{"compound": "Si-O bond hydrolysis of Si(OH)2F-OH with H3PO4 assistance in aqueous medium", "system": "3 added explicit waters, c(etchant) = 1 mol/L, along the associative path", "method": "ωB97M-V/C-PCM//B3LYP-D4", "remark": "this method missed its lab check", "TS4 Gibbs energy ΔG referenced to the separate reactants at 25 °C (Si–O bond rupture) [kJ mol⁻¹]": 62.8, "Gibbs free energy change from the separated reactants to the product complex at 25 °C [kJ mol⁻¹]": 15.3}
{"compound": "H-covered InN(000-1)", "system": "reaction Ga(CH3)3(g) + H* → Ga(CH3)2* + CH4(g) (exchange with a surface group; the molecule's C atom bonds to the surface group's H atom, and the rest of the molecule stays on the surface) at a surface N atom, H on three top atoms in four, 1.30 nm² cell", "method": "rev-vdW-DF2//r²SCAN+rVV10", "remark": "not checked against measurements", "activation energy with respect to the adsorbed reactant [eV]": 1.45, "ETS − E(separated reactants) [eV]": -0.11, "activation energy of the reverse reaction starting from the adsorbed products [eV]": 0.77}
{"compound": "adsorbed Fe6 cluster on the basal plane of monolayer 1T-PtSe2", "system": "lowest-energy geometry found, no chemical reaction with the support", "method": "r²SCAN+rVV10", "remark": "this method missed its lab check; a larger cell may hold a lower, longer shape; rests on an intact structure that is metastable against reacting with the surface", "energy gain per atom on clustering of isolated adatoms (positive if clustering is favorable) [eV]": 0.88, "adatom detachment energy (one atom, final state an isolated adatom) [eV]": 1.36, "energy per atom relative to the bulk metal [eV]": 1.82, "binding energy per atom relative to free atoms (positive = bound) [eV]": 3.06, "E_3 + E_3 − EN (adsorbed clusters, N the total number of atoms) [eV]": 2.30}
{"compound": "Mg_Mo substitutional defect in amorphous Mo2C", "system": "site-averaged", "method": "PBEsol on r²SCAN geometries", "remark": "not checked against measurements; a learned potential made the glass; only 2 sites gave a value; sites were chosen for an easy hop of the host's atom", "impurity–vacancy binding energy with a neighboring V_Mo (positive values mean attraction) [eV]": 0.55, "Em (hop into adjacent Mo vacancy) [eV]": 0.21, "ΔEa vs Mo self-diffusion, vacancy hop (barrier difference − binding) [eV]": -1.48}
{"compound": "α-cristobalite SiO2(101) with 4.9 single silanols per nm²", "system": "reaction O-H* + Ti(OtBu)4 → O-Ti(OtBu)3* + tBuOH (first ligand exchange), 1.63 nm² cell", "method": "HSE06-D3(BJ)//r²SCAN+rVV10", "calculated thin-slab band gap including surface states before the reaction [eV]": 7.76, "E_HOMO (slab, vs. vacuum, before reaction) [eV]": -9.20, "vacuum-referenced LUMO level of the slab prior to the reaction [eV]": -1.44, "calculated band gap of the thin slab at the transition state (surface states included) [eV]": 5.43, "calculated post-reaction bandgap of the thin slab with surface states included and any volatile product desorbed [eV]": 5.96, "energy of the slab's highest occupied state with respect to vacuum after reaction and desorption of any gaseous byproduct [eV]": -7.49}
{"compound": "non-crystalline Hf2Si2O5N2", "system": "reaction Hf-O + NH3 → Hf-NH2 + H-O of one molecule with one Hf-O bond, single typical site: bond length 2.33 Å, Hf under attack with 5 O and 2 N neighbors, departing O with 1 Si and 2 Hf neighbors at 87° and 108° to the bond", "method": "r²SCAN+rVV10", "remark": "not checked against measurements; a learned potential made the glass; other bonds change too; the search is unsure in glasses with a metal", "encounter complex energy relative to the infinitely separated molecule and glass [eV]": 0.13}
{"compound": "the aqueous oxidation of the Si-H bond of Si(SiH3)(OH)2-H (a cluster model of silicon) by H2O2 with NH3", "system": "3 further explicit waters, etchant at 1 mol/L, its parts already together, multistep oxidation", "method": "r²SCAN-D4/SMD//B3LYP-D4", "remark": "this method missed its lab check", "Gibbs free energy of association of the separated reactants into the reactant complex at 25 °C [kJ mol⁻¹]": 12.0, "ΔG_TS1 relative to the sum of the isolated reactants (Si–O bond making, T = 25 °C) [kJ mol⁻¹]": 41.6, "Gibbs free energy change for forming the intermediate adduct from the separated reactants at 25 °C [kJ mol⁻¹]": 18.8, "second transition-state free energy at 25 °C for oxygen–hydrogen bond formation with hydrogen transfer and cleavage of the Si–H and O–O bonds, referenced to infinitely separated reactants [kJ mol⁻¹]": 23.1, "Gibbs free energy change from the separated reactants to the product complex at 25 °C [kJ mol⁻¹]": -434.3}
{"compound": "zinc-blende GaAs", "space_group": "F-43m, cubic", "system": "pair made of a substitutional O impurity at the As site and a substitutional N impurity at the As site, charge 0, spin 1/2, about Cs symmetry, nucleus: As with 4 Ga at 2.45 to 2.46 Å, 6.28 Å from the atom with the most spin, mean of 2 alike", "method": "DFT-HSE06", "remark": "this charge is never the stable one; rough, as it's sensitive to the k-mesh", "⁷⁵As nuclear quadrupole coupling constant [MHz]": -5.73, "asymmetry parameter of the electric-field-gradient (EFG) tensor": 0.45}
{"compound": "polar Pca2₁ HfO2 containing Mg on 6.25% of cation sites together with compensating O-site vacancies on 3.12% of O sites", "system": "(001) film, εxx = εyy = -2%, single SQS cell (Hf30Mg2O62), lowest unconstrained switching pathway found, 32 f.u. switched", "method": "HSE06 on r²SCAN+rVV10 geometries", "calculated bandgap energy (at the transition state) [eV]": 5.88}
{"compound": "reaction Al(EtCp)(CH3)* → Al(EtCp)* + CH3* on Al-terminated NiAl(100)", "method": "optB88-vdW//rev-vdW-DF2", "remark": "this method puts whole depositions too far uphill; an adsorbate's ring lies on the surface, and has nearly left its metal", "energy change of the surface reaction, each species adsorbed on its own [eV]": -0.33}
{"compound": "theta-Al2O3", "system": "pair made of interstitial H and an Al monovacancy, charge 0, spin 1, on the Al site with 4 O at a mean 1.77 Å, about C1 symmetry, nucleus: O with 2 Al at 1.90 Å, with the most spin", "method": "r²SCAN on HSE06 geometries", "remark": "in a test radical the isotropic part was over 25% off the all-electron value", "isotropic ¹⁷O HFCC [MHz]": -50.5, "¹⁷O anisotropic hfi parameter (A∥ − a)/2 [MHz]": -64.6}
{"compound": "[Au(C2H3N3)2(H2O)2]³⁺ dissolved in water", "system": "square planar, singlet, ligand bound by 2 ring N, protonated at ring N ×2; ligand, in any protonation state: 1,2,4-triazole", "method": "B3LYP-D4/C-PCM with 12 explicit outer waters", "mean gold–ring nitrogen bond length [angstrom]": 2.001, "mean Au–O(aqua) distance [angstrom]": 2.010, "total number of HBs donated to the outer solvating waters": 6, "number of H-bonds accepted from outer-shell waters": 2}